Calculations on Ba3Cu2Cd2Sb4 (P-3m1) with r2SCAN+rVV10 yield a crystal density of 6.26 g cm⁻³, a decomposition energy ΔE$_d$ (compound minus competing phases) of 31 meV per atom and a cohesive energy per atom of 3.37 eV atom⁻¹.

Calculations on tetragonal Cu$_2$PtTe (I$\bar{4}$, No. 82) with r2SCAN meta-GGA yield a bulk elastic modulus of 97 GPa.

Calculations on monoclinic SnMgNa$_2$Se$_4$ (C2/c, No. 15) with r2SCAN+rVV10 yield a crystal density of 4.54 g cm⁻³, a decomposition energy ΔE$_d$ (compound minus competing phases) of -9 meV per atom and a cohesive energy per atom of 3.38 eV atom⁻¹.

Calculations on hexagonal ZrScB$_4$ (P6/mmm, No. 191) with r2SCAN meta-GGA yield an average volume per atom of 10.2 Å3/atom.

With r2SCAN+rVV10, we obtain for hexagonal Sr$_3$I$_4$ (P6$_3$/mmc, No. 194) a crystal density of 4.16 g cm⁻³, a decomposition energy ΔE$_d$ (compound minus competing phases) of 131 meV per atom and a cohesive energy per atom of 3.20 eV atom⁻¹.

Calculations on LaPaO4 (I41/amd) with HSE06 hybrid DFT yield a calculated direct band gap of 4.58 eV.

With r2SCAN meta-GGA, we obtain for HgFe2S4 (I-42m) a largest altermagnetic band splitting of 0.28 eV, an average altermagnetic spin splitting of 0.038 eV and an energy by which the lowest altermagnetic ordering is favored over its best non-AM competitor of 12.5 meV per magnetic atom.

With PBE with spin-orbit coupling, by independent particles and with the shift to HSE06's gap, we obtain for rhombohedral Bi$_2$Ag$_3$Cs$_3$ (R$\bar{3}$m, No. 166) (gap: HSE06, wavelength: 589, thickness: 500) an independent-particle electronic dielectric constant ε$_∞$ with SOC of 8.98.

With r2SCAN meta-GGA, we obtain for tetragonal BeFe$_4$B (P4/nbm, No. 125) a maximum local moment m$_{max}$ of 2.61 μ_B, a μ_0M_s of 1.97 T, a modulus of the electron spin polarization P(E$_F$) of 38 % and a min(E$_{non}$-FM) − E$_{FM}$ of 165 meV per magnetic atom.

Calculations on Ca2FeO4 (Pbca) with r2SCAN+U yield an average volume per atom of 12.0 Å3/atom.

With HSE06 hybrid DFT, we obtain for tetragonal WSr$_2$BaO$_6$ (I$\bar{4}$, No. 82) a calculated band gap of 4.50 eV.

With DFT (PBE), we obtain for rhombohedral NbZrC$_2$ (R$\bar{3}$m, No. 166) a magnetic moment of 0.00 μ_B/atom.

With r2SCAN meta-GGA, we obtain for Sr2Co2O5 (Pmmm) a crystal density of 5.47 g cm⁻³ and a cohesive energy per atom of 5.09 eV atom⁻¹.

Calculations on MgAl2O(BO3)2 (R-3c) with HSE06 hybrid DFT yield a static dielectric constant ε$_0$ of 5.0.

Calculations on monoclinic V$_2$Na$_7$F$_{11}$ (C2/m, No. 12) with r2SCAN+U yield a crystal density of 2.94 g cm⁻³ and a decomposition energy ΔE$_d$ (compound minus competing phases) of 88 meV per atom.

Calculations on CsBeF3 (Pnma) with HSE06 hybrid DFT yield a calculated band gap of 8.69 eV.

With r2SCAN meta-GGA, we obtain for orthorhombic TcNaH$_8$ (Amm2, No. 38) a heat of formation of -0.04 eV atom⁻¹.

Calculations on orthorhombic PtK$_2$P$_2$ (Cmcm, No. 63) (compare: mixture) with LDA against the same mixture yield an energy above the competing phase assemblage in the local-density approximation of 46 meV per atom.

With HSE06 hybrid DFT, we obtain for tetragonal BiMg$_4$RbAs$_2$ (P4/mmm, No. 123) a calculated band gap of 1.24 eV.

Calculations on triclinic Nb$_2$FeO$_6$ (P1, No. 1) (element: Li) with r2SCAN+U yield a mean binding energy of lithium in the interstices of 1.81 eV atom⁻¹, an average lithium insertion voltage of 1.81 V, a volume expansion upon Li insertion of -1.9 %, an energy above competing phases after full Li insertion of 95 meV per atom and a max. Li insertion strain (fully filled) of 1.7 %.

With r2SCAN meta-GGA, we obtain for rhombohedral Fe$_3$La$_4$O$_{12}$ (R$\bar{3}$, No. 148) a crystal density of 6.79 g cm⁻³, a decomposition energy ΔE$_d$ (compound minus competing phases) of -11 meV per atom, a cohesive energy per atom of 6.07 eV atom⁻¹ and a density of states at the Fermi energy of 0.18 per eV per atom.

Calculations on AgCuGeTe3 (Cc) with HSE06 hybrid DFT yield a calculated band gap of 0.24 eV.

Calculations on monoclinic ordered Hf$_{0.75}$Zr$_{0.25}$O$_2$ (Pm, No. 6) with r2SCAN meta-GGA yield a bulk elastic modulus of 248 GPa.

Calculations on tetragonal ReMoKO$_6$ (P4/nmm, No. 129) (without spin polarization) with r2SCAN meta-GGA yield a crystal density of 6.14 g cm⁻³, a cohesive energy per atom of 5.47 eV atom⁻¹ and a density of states at the Fermi energy of 0.235 per eV per atom.

With r2SCAN meta-GGA, we obtain for tetragonal TmLiO$_2$ (I4$_1$/amd, No. 141) (remark: 4f moments left out) a magnetic moment of 0.00 μ_B/atom.

Calculations on triclinic VAuF$_6$ (P$\bar{1}$, No. 2) with r2SCAN+U yield an average volume per atom of 14.1 Å3/atom.

Calculations on orthorhombic IrRuNb$_2$Ge$_2$ (Pmc2$_1$, No. 26) with r2SCAN meta-GGA yield an average volume per atom of 15.5 Å3/atom.

Calculations on NaRu2As2 (I4/mmm) (no spin) with r2SCAN meta-GGA yield a crystal density of 6.95 g cm⁻³, a cohesive energy per atom of 4.31 eV atom⁻¹ and a density of states at the Fermi energy of 0.46 per eV per atom.

With r2SCAN meta-GGA, we obtain for Li3P7 (R3m) a crystal density of 1.88 g cm⁻³, a decomposition energy ΔE$_d$ (compound minus competing phases) of 60 meV per atom and a cohesive energy per atom of 3.21 eV atom⁻¹.

With r2SCAN meta-GGA, we obtain for rhombohedral W$_2$Ta$_2$HfC$_5$ (R$\bar{3}$m, No. 166) a heat of formation of -0.49 eV atom⁻¹.

With r2SCAN meta-GGA, we obtain for EuIrGe2 (Cmcm) an average volume per atom of 20.0 Å3/atom.

Calculations on CaMn4O5 (I4/m) with r2SCAN+U yield a heat of formation of -2.22 eV atom⁻¹.